## tripotassium tetrathiovanadate (Pnma, orthorhombic)
r2SCAN+rVV10 results
density ρ: 2.29 g/cm3
formation energy with respect to competing phases: -75 meV per atom
cohesive energy per atom: 3.89 eV/atom

## I2 Mg3 Te2 (P-3m1, trigonal)
DFT-r2SCAN results
density ρ: 4.52 g/cm3
formation energy with respect to competing phases: 37 meV per atom
cohesive energy per atom: 2.83 eV/atom

## Al3 Co2 Os1 (P-3m1, trigonal)
DFT-r2SCAN results
density ρ: 8.88 g/cm3
formation energy with respect to competing phases: 7 meV per atom
cohesive energy per atom: 5.23 eV/atom
density of states at the Fermi level: 0.20 per eV per atom

## Cd1 Cu2 Sn1 Te4 (I-42m, tetragonal)
r2SCAN+rVV10 results
density ρ: 6.06 g/cm3
formation energy with respect to competing phases: 13 meV per atom
cohesive energy per atom: 3.11 eV/atom
lab value: density = 6.1318 g/cm³ (tetragonal, calculated from lattice parameters, X-ray diffraction)

## zinc tantalate (P-3, trigonal)
DFT-r2SCAN results
density ρ: 8.34 g/cm3
formation energy with respect to competing phases: 94 meV per atom
cohesive energy per atom: 6.53 eV/atom

## Br2 Ni2 Y5 (I4/mcm, tetragonal)
DFT-r2SCAN results
density ρ: 4.94 g/cm3
formation energy with respect to competing phases: 192 meV per atom
cohesive energy per atom: 4.27 eV/atom
density of states at the Fermi level: 0.79 per eV per atom

## Tc3 Ti1 V2 (P4/mmm, tetragonal)
DFT-r2SCAN results
density ρ: 8.79 g/cm3
formation energy with respect to competing phases: -1 meV per atom
cohesive energy per atom: 5.96 eV/atom
density of states at the Fermi level: 0.65 per eV per atom

## Hf1 N3 Y2 (P-3m1, trigonal)
DFT-r2SCAN results
density ρ: 8.21 g/cm3
formation energy with respect to competing phases: 10 meV per atom
cohesive energy per atom: 6.80 eV/atom
density of states at the Fermi level: 0.18 per eV per atom

## Cu2 O12 Ti5 (P21/c, monoclinic)
r2SCAN+U+rVV10 results
density ρ: 4.75 g/cm3
formation energy with respect to competing phases: 46 meV per atom

## Co1 Ga8 Pt7 Ta8 (F-43m, cubic)
DFT-r2SCAN results
density ρ: 13.31 g/cm3
formation energy with respect to competing phases: 33 meV per atom
cohesive energy per atom: 6.07 eV/atom
density of states at the Fermi level: 0.49 per eV per atom

## O28 Ta3 Tc1 Th1 Y11 (P2, monoclinic)
DFT-r2SCAN results
density ρ: 6.52 g/cm3
formation energy with respect to competing phases: 4 meV per atom
cohesive energy per atom: 7.29 eV/atom

## Au7 Hf1 (Fm-3m, cubic)
DFT-r2SCAN results
density ρ: 17.98 g/cm3
cohesive energy per atom: 3.86 eV/atom
density of states at the Fermi level: 0.535 per eV per atom

## Fe3Pd13 (Amm2)
DFT-r2SCAN results
density ρ: 11.06 g/cm3
formation energy with respect to competing phases: 17 meV per atom
cohesive energy per atom: 4.33 eV/atom
density of states at the Fermi level: 0.61 per eV per atom

## Ir3 Ni2 Zn3 (P4/mmm, tetragonal)
DFT-r2SCAN results
density ρ: 14.44 g/cm3
formation energy with respect to competing phases: 23 meV per atom
cohesive energy per atom: 4.56 eV/atom
density of states at the Fermi level: 0.39 per eV per atom

## Ga2 Mo1 (Fddd, orthorhombic)
DFT-r2SCAN results
density ρ: 8.61 g/cm3
formation energy with respect to competing phases: 84 meV per atom
cohesive energy per atom: 3.87 eV/atom
density of states at the Fermi level: 0.41 per eV per atom

## CoNi2Bi2S2 (I212121)
r2SCAN+rVV10 results
density ρ: 8.75 g/cm3
formation energy with respect to competing phases: 55 meV per atom
cohesive energy per atom: 3.96 eV/atom
density of states at the Fermi level: 0.33 per eV per atom

## beryllium molybdate (I-4, tetragonal)
r2SCAN+rVV10 results
density ρ: 2.76 g/cm3
formation energy with respect to competing phases: 58 meV per atom
cohesive energy per atom: 5.89 eV/atom

## CrPaO5 (Pbcm)
DFT-r2SCAN results
density ρ: 6.43 g/cm3
formation energy with respect to competing phases: 13 meV per atom
cohesive energy per atom: 6.28 eV/atom

## Zn5Al9 (R-3m)
DFT-r2SCAN results
density ρ: 4.38 g/cm3
formation energy with respect to competing phases: 26 meV per atom
cohesive energy per atom: 2.81 eV/atom
density of states at the Fermi level: 0.34 per eV per atom

## wurtzite aluminum monophosphide
DFT-r2SCAN results
density ρ: 2.34 g/cm3
formation energy with respect to competing phases: 5 meV per atom
cohesive energy per atom: 4.24 eV/atom
lab value: AlP (F-43m): cohesive energy = 4.26 eV per atom (bulk 3D crystal); AlP (cubic, F-43m): density = 2.4 g/cm³ (300 K)

## Ba1 Hf1 N2 (P63/mmc, hexagonal)
r2SCAN+rVV10 results
density ρ: 9.34 g/cm3
formation energy with respect to competing phases: 130 meV per atom
cohesive energy per atom: 6.14 eV/atom

## Ba4 Mg1 O12 Te2 Zn1 (R-3m, rhombohedral)
r2SCAN+rVV10 results
density ρ: 6.76 g/cm3
formation energy with respect to competing phases: 0 meV per atom
cohesive energy per atom: 5.03 eV/atom

## Sc10Sn6N (P-31m)
DFT-r2SCAN results
density ρ: 5.29 g/cm3
cohesive energy per atom: 4.72 eV/atom
density of states at the Fermi level: 0.521 per eV per atom

## Bi1 Ga1 Sn2 (I-42d, tetragonal)
DFT-r2SCAN results
density ρ: 6.33 g/cm3
formation energy with respect to competing phases: 50 meV per atom
cohesive energy per atom: 2.87 eV/atom
density of states at the Fermi level: 0.09 per eV per atom

## Ag3 Ge1 O4 (P-43n, cubic)
DFT-r2SCAN results
density ρ: 6.98 g/cm3
formation energy with respect to competing phases: 21 meV per atom
cohesive energy per atom: 3.74 eV/atom
density of states at the Fermi level: 0.34 per eV per atom

## Ga1 I1 Te1 (P3m1, trigonal)
r2SCAN+D4 results
density ρ: 5.10 g/cm3
formation energy with respect to competing phases: 19 meV per atom
lab value: Ga1 I1 Te1 (phase not stated): density = 4.75 g/cm³

## Bi1 H1 O6 Se2 (Cmc21, orthorhombic)
r2SCAN+D4 results
density ρ: 4.61 g/cm3
formation energy with respect to competing phases: 46 meV per atom

## Al7 N1 O9 (C2/m, monoclinic)
DFT-r2SCAN results
density ρ: 3.39 g/cm3
formation energy with respect to competing phases: 136 meV per atom
cohesive energy per atom: 6.24 eV/atom

## Ni8PdPt3Ir4O32 (Pmm2)
DFT-r2SCAN results
density ρ: 8.53 g/cm3
formation energy with respect to competing phases: 29 meV per atom
cohesive energy per atom: 4.53 eV/atom
density of states at the Fermi level: 0.41 per eV per atom

## BiRuS (P213)
DFT-r2SCAN results
density ρ: 9.79 g/cm3
formation energy with respect to competing phases: 186 meV per atom
cohesive energy per atom: 4.02 eV/atom
density of states at the Fermi level: 0.61 per eV per atom

## Hf2 N8 Te1 Ti6 (Cmmm, orthorhombic)
DFT-r2SCAN results
density ρ: 6.50 g/cm3
formation energy with respect to competing phases: 90 meV per atom
cohesive energy per atom: 6.56 eV/atom
density of states at the Fermi level: 0.30 per eV per atom

## F7 Pb2 Sb1 (Fmm2, orthorhombic)
DFT-r2SCAN results
density ρ: 6.81 g/cm3
formation energy with respect to competing phases: 15 meV per atom
cohesive energy per atom: 3.97 eV/atom